DFT results

Q: What does HSE06 give for ZnCu2SiTe3S (P1)?
A: The formation energy from the elements is -0.38 eV/atom.

Task: estimate the r2SCAN result for Al4Au4La3 (Immm).
Answer: formation energy from the elements -0.80 eV/atom

Q: What does r2SCAN give for Y3Cu2Ga9 (Immm)?
A: The formation energy from the elements is -0.54 eV/atom.

Task: estimate the r2SCAN+rVV10 result for NaCuIn2Te4 (I-4).
Answer: formation energy from the elements -0.48 eV/atom

Q: What does r2SCAN+rVV10 give for Ge4TeSe3 (R3m)?
A: The formation energy from the elements is -0.13 eV/atom.

Task: estimate the r2SCAN result for Y2Zr2N3 (R-3m).
Answer: formation energy from the elements -1.67 eV/atom

Task: estimate the r2SCAN+U result for Ti7Cr8GaF48 (I4/mmm).
Answer: formation energy from the elements -3.23 eV/atom

Q: What does r2SCAN+U give for Ba3SrCr4P8O32 (C2/m)?
A: The formation energy from the elements is -2.67 eV/atom.

Task: estimate the r2SCAN result for FeBi2 (I4/mcm).
Answer: formation energy from the elements 0.36 eV/atom

Q: What does r2SCAN give for In3AsS3 (R3m)?
A: The formation energy from the elements is -0.63 eV/atom.

Task: estimate the r2SCAN result for Cu2Hf (P6/mmm).
Answer: formation energy from the elements -0.14 eV/atom

Task: estimate the r2SCAN+rVV10 result for SmNdTe3 (Pnma).
Answer: formation energy from the elements -1.74 eV/atom